Simulation summary

DFT-PBEsol run on rock-salt LaP in Fm-3m, +3% biaxial strain in the (001) plane, other dimensions held finished: average nearest-neighbour interatomic distance = 2.990 Å, d_min(La–first shell) = 2.990 Å, first-shell La bond distance (max.) = 3.080 Å
DFT-r2SCAN run on zinc blende CdTe in F-43m, +2.4% [111] uniaxial strain, lateral dimensions fixed finished: average nearest-neighbour interatomic distance = 2.859 Å, d_min(Te–first shell) = 2.859 Å, first-shell Te bond distance (max.) = 2.875 Å
DFT-PBEsol run on PbSiGe2 in P3m1, on the lattice of SnSiGe2 finished: average nearest-neighbour interatomic distance = 2.483 Å, average nearest-neighbor distance at the 4-coordinate Pb site = 2.622 Å
DFT-PBE run on CoPd2Ni3 in Amm2, ε_biax = -3.6% in the (001) plane, all other strains zero finished: average nearest-neighbour interatomic distance = 2.451 Å, d_min(Pd–first shell) = 2.556 Å, first-shell Pd bond distance (max.) = 2.618 Å
DFT-PBEsol run on VPtNi in Pmmm, ε_biax = +3% in the (001) plane, all other strains zero finished: average nearest-neighbour interatomic distance = 2.566 Å, d_min(Ni–first shell) = 2.465 Å, first-shell Ni bond distance (max.) = 2.752 Å
rev-vdW-DF2 run on SrGeCl4 in P4/nmm, on the lattice of BaGeCl4 finished: average nearest-neighbour interatomic distance = 2.690 Å, average nearest-neighbor distance at the 13-coordinate Sr site = 3.454 Å
DFT-PBE run on Tl2ClBr in P4mm, keeping the Cs2ClBr lattice finished: average nearest-neighbour interatomic distance = 3.273 Å, average distance from the Tl site to its first coordination shell = 3.956 Å
DFT-PBEsol run on B-type Sc2O3 in C2/m, +4.5% [001] uniaxial strain, lateral dimensions fixed finished: average nearest-neighbour interatomic distance = 2.078 Å, d_min(O–first shell) = 2.049 Å, first-shell O bond distance (max.) = 2.599 Å
DFT-PBEsol run on InGaO3 in R3c, +3.6% shear strain between [1-100] and [11-20] finished: average nearest-neighbour interatomic distance = 1.974 Å, d_min(Ga–first shell) = 1.928 Å, first-shell Ga bond distance (max.) = 2.139 Å
DFT-PBE run on δ-FeSe, ε_biax = +1.5% in the (0001) plane, all other strains zero finished: average nearest-neighbour interatomic distance = 2.540 Å, d_min(Fe–first shell) = 2.510 Å, first-shell Fe bond distance (max.) = 2.570 Å
DFT-PBEsol run on Na4SnO4 in P-1, -4.5% uniaxial strain along [001], other dimensions held finished: average nearest-neighbour interatomic distance = 2.107 Å, d_min(Na–first shell) = 2.236 Å, first-shell Na bond distance (max.) = 2.572 Å
DFT-PBE run on SnSiO4 in Pnc2, +2.25% shear, axes [001] and [010] finished: average nearest-neighbour interatomic distance = 1.770 Å, d_min(Sn–first shell) = 2.033 Å, first-shell Sn bond distance (max.) = 2.147 Å
DFT-PBEsol run on YScGaN3 in I4mm, keeping the YScAlN3 lattice finished: average nearest-neighbour interatomic distance = 2.112 Å, average nearest-neighbor distance at the 6-coordinate Ga site = 2.260 Å
DFT-PBEsol run on NiAl in P-3m1, keeping the TiAl lattice finished: average nearest-neighbour interatomic distance = 2.463 Å, average nearest-neighbor distance at the 12-coordinate Ni site = 2.722 Å
DFT-PBEsol run on PbZn3S4 in P3m1, on the lattice of CdZn3S4 finished: average nearest-neighbour interatomic distance = 2.328 Å, average nearest-neighbor distance at the 4-coordinate Pb site = 2.711 Å
DFT-PBE run on Heusler TiCo2Mn in Fm-3m, +2.4% shear strain between [110] and [001] finished: average nearest-neighbour interatomic distance = 2.499 Å, d_min(Co–first shell) = 2.499 Å, first-shell Co bond distance (max.) = 2.557 Å
PBE+D3(BJ) run on Ga4GeS8 in C2/m, keeping the Ga4GeSe8 lattice finished: average nearest-neighbour interatomic distance = 2.337 Å, average distance from the S site to its first coordination shell = 2.452 Å
DFT-PBEsol run on Al4PAs3 in Pmm2, +3% biaxial strain in the (001) plane, other dimensions held finished: average nearest-neighbour interatomic distance = 2.465 Å, d_min(As–first shell) = 2.499 Å, first-shell As bond distance (max.) = 2.518 Å
DFT-PBEsol run on NiFe in Fmmm, +2% [100] uniaxial strain, lateral dimensions fixed finished: average nearest-neighbour interatomic distance = 2.457 Å, d_min(Fe–first shell) = 2.441 Å, first-shell Fe bond distance (max.) = 2.647 Å
PBE+D3(BJ) run on WMo2ReS8 in P3m1, ε_biax = +2.25% in the (0001) plane, all other strains zero finished: average nearest-neighbour interatomic distance = 2.411 Å, d_min(Mo–first shell) = 2.416 Å, first-shell Mo bond distance (max.) = 2.417 Å
DFT-PBE run on oldhamite (CaS), +2% [001] uniaxial strain, lateral dimensions fixed finished: average nearest-neighbour interatomic distance = 2.858 Å, d_min(S–first shell) = 2.858 Å, first-shell S bond distance (max.) = 2.915 Å
DFT-PBE run on orthorhombic tridymite (SiO2) in C2221, +1% uniaxial strain along [100], other dimensions held finished: average nearest-neighbour interatomic distance = 1.621 Å, d_min(Si–first shell) = 1.615 Å, first-shell Si bond distance (max.) = 1.627 Å
PBE+D3(BJ) run on Mo2S3Se in P-3m1, +3% shear, axes [1-100] and [11-20] finished: average nearest-neighbour interatomic distance = 2.411 Å, d_min(Mo–first shell) = 2.387 Å, first-shell Mo bond distance (max.) = 2.527 Å
PBE+D3(BJ) run on AuGaSSe in R3m, keeping the AuInSSe lattice finished: average nearest-neighbour interatomic distance = 2.406 Å, average nearest-neighbor distance at the 4-coordinate Ga site = 2.519 Å